We ran optB86b-vdW on a bilayer of GaSe-type In2SeTe (Te-In-In-Se from the bottom) on GaSe-type In2SeTe (Se-In-In-Te from the bottom) sliding from AbbA BccB to AbbA CaaC stacking (sites lettered from the bottom, anions in capitals) (remark: the same calculation in r2SCAN+rVV10 missed its lab check; sensitive to the choice of valence shells) and found that its FK-model width of a shear domain boundary is 3.27 nm.
We ran RPBE//rev-vdW-DF2 on SiH adsorbed on the Co/Si termination of CoSi2(110) (remark: the same calculation in rev-vdW-DF2 missed its lab check) and found that its formation energy relative to SiH4(g) and H2(g) is -0.63 eV.
We ran HSE06 on a Ge–Li defect pair (Ge_Si–Li_i) in alpha-quartz silicon dioxide (energetically preferred configuration in each charge state) (remark: not checked against measurements) and found that its ΔEf (q = -1, EF = E_VBM) at a hydrostatic volume change ΔV/V0 = -1.5% is 110 meV, its ΔEf (q = -1, EF = E_VBM) at a hydrostatic volume change ΔV/V0 = +1.5% is -101 meV, its ΔE_form (-2% biaxial strain, (001) plane, q = -1, EF at VBM) is 338 meV, its ΔE_form (+2% biaxial strain, (001) plane, q = -1, EF at VBM) is -282 meV, its ΔE_form (-1% strain, uniaxial stress ∥ [100], q = -1, EF at VBM, most stable orientation) is 28 meV and its ΔE_form (+1% strain, uniaxial stress ∥ [100], q = -1, EF at VBM, most stable orientation) is -121 meV.
When an O atom (neighbours Ga at 1.89 Å (which has 5 O), Zn at 1.95 Å (4 O), In at 2.16 Å (6 O)) in amorphous InGaZnO4 cooled from the melt at 3 K/ps (defect-free, melt-quenched sample 8, broadened by 1 eV, energy scale aligned to the experimental peak of ZnO) is calculated with r²SCAN with half a core hole (remark: not checked against measurements; a learned potential made the glass), the O K-edge σ_abs at peak 1 of 3 is 0.85 Mb, the oxygen K-edge photoabsorption cross section at peak 2 of 3 is 0.93 Mb and the O K-edge XANES intensity at the top of peak 3 of 3 (as a cross section) is 0.46 Mb.
When the gas-phase reaction Mo(MeCp)(CO)(NO) + Si(NH2)(OSiH3)3 → MoH(NHSi(OSiH3)3)(MeCp)(CO)(NO) (second reactant: a molecular model of an amino group on oxide; surface modeled: silicon oxynitride) is calculated with PBE0-D3(BJ)//ωB97X-D3(BJ) (remark: not checked against measurements), the enthalpic barrier at 298 K from infinitely separated reactants along the singlet reaction path is -31.7 kJ mol⁻¹.
When a C dopant on an O site in ordered Hf0.5Zr0.5O2 in Pc (O position, neighbour shell 2 Hf + 2 Zr averaging 2.19 Å, spin moment 0 μB at q = +4, 1 μB at q = +3, metastable at q = +4) is calculated with r2SCAN (remark: it has rearranged away from the named sites; the host also self-traps holes; such energies were too low in their lab check), the vertical emission energy for radiative capture of a hole by the defect in charge state +3 is 0.33 eV and the vertical photoionization energy for hole emission from charge state +4 is 3.00 eV.
When a freestanding NW (wire axis ∥ [110], D = 0.94 nm) of titanium trialuminide in I4/mmm (tI8 D0₂₂ lattice, 24 atoms per period, as Al18Ti6, at 300 K, current parallel to the wire) is calculated with r2SCAN (remark: not checked against measurements; magnetic here, unlike the bulk, perhaps spuriously; another spin state competes), the ballistic conductance is 2.39 G₀, the area-normalized ballistic conductance is 0.267 ×10¹⁵ S/m², the conductance per unit cross section relative to bulk in the ballistic limit is 0.541, the conductivity relative to bulk at the same constant relaxation time is 0.381 and the ratio of majority-spin to total ballistic conductance is 35 %.
We ran B2GP-PLYP-D3(BJ)//ωB97X-D3(BJ) on gaseous InCl2(NiPr2) (name: dichloro(diisopropylamido)indium) (remark: not checked against measurements; the ion is at best metastable) and found that its IP_ad is 7.61 eV.
When the initially bare NiSi(010) surface (Pnma, shortest axis b) at an adsorbed F coverage of 21.3 nm⁻² (surface unit cell of 1.13 nm²) is calculated with RPBE//r²SCAN+rVV10 (remark: a rebuilt layer, which a real surface needn't reach; the starting surface has a lower form), the work function Φ is 5.44 eV and the change in work function from the unmodified surface is 0.89 eV.
When adsorbed MoBr4 on tetragonal MoSi2(112) (Si termination, 5.6 I/nm² preadsorbed) (1.24 nm² surface supercell) is calculated with optB88-vdW//rev-vdW-DF2 (remark: the same calculation in rev-vdW-DF2 missed its lab check on clean surfaces; the surface itself rearranges; the layer rearranges into a higher form than its reference, and a lower one may exist; it may split as it lands; the search may have missed a lower arrangement of the layer), the change in adsorbate binding energy from the clean surface (positive = weakened, negative = strengthened) is 2.82 eV.
When the aqueous cleavage of the Si-O bond of SiF-O at a corner of the cage Si4O6, whose other corners bear H (a cluster model of SiO2) by water (helped by H3PO4) (3 extra explicit H2O, [etchant] = 1 M, associative pathway) is calculated with PBE0-D3(BJ)/SMD//B3LYP-D4 (remark: this method missed its lab check), the Δ‡G at 25 °C (greatest increase from the reactants or any preceding local minimum) is 36.2 kJ mol⁻¹ and the log₁₀(k_TST/s⁻¹) per bond (25 °C, [etchant] = 1 M) is 6.5.
We ran HSE06 on interstitial O near the interface of HfO2/SiO2 on Si(110) (2.3 Å into the amorphous HfO2 from interface 3, the second interface of SiO2 with HfO2, bonded to 3 Hf + 1 O at charge 0, bonded to 2 Hf at charge -2, Fermi level at the VBM of Si, against O2 molecules) (remark: one site in one model; not converged with the cell's size; not checked against measurements) and found that its ΔEf, charge state -2 is -0.28 eV.
We ran HSE06 on a Na dopant on a Mg site in ordered Mg0.5Zn0.5Se in P-4m2 (alloy with an ordered atomic arrangement) (remark: not checked against measurements) and found that its upper limit of the stable charge-state range is 1 e and its lowest stable charge state is -1 e.
We ran PBEsol ΔSCF on r²SCAN+rVV10 geometries on an O atom (in C5HF6O2; bonded to C, and to Y of the surface; one of 2 alike) of reacted hexafluoroacetylacetone (enol) (split into C5HF6O2 (on Y) and H (on O)) on fluorinated (111) face of bixbyite-structured Y2O3 carrying 3.1 bridging fluorine atoms per square nanometer (θ = 0.52 nm⁻²) (remark: its lab check passed, but had no case like this; other products may be lower; less sure, as electrons probably drifted into a level that the hole pulls down) and found that its O 1s core-level binding energy (CLBE, from the surface's pre-adsorption vacuum level, aligned to one measured peak) is 537.00 eV and its O 1s relative binding energy (substrate line set to zero) is 2.78 eV.
When near-interfacial V_O defect with one H atom added, a-HfO2 on a-InGaZnO4 (in the amorphous HfO2, 1.9 Å away from interface 1) is calculated with HSE06 (remark: one site in one model; includes a wider rearrangement of the stack; a lower structure may be missing; the passivant doesn't stay bonded at the defect; binding against interstitial H probably comes from the glass's unlike sites, not an attraction; not checked against measurements), the E_bind (> 0 if bound) relative to interstitial H 5.6 Å into amorphous HfO2, EF at mid-gap (a-InGaZnO4) is 0.37 eV.
We ran r2SCAN on a freestanding NW (wire axis ∥ [100], D = 0.45 nm) of titanium disilicide in Cmcm (4 atoms per unit cell, composition TiSi3) (remark: partly reconstructed from the ideal cut; magnetic here, unlike the bulk, perhaps spuriously) and found that its DOS at EF is 0.392 states/(eV atom).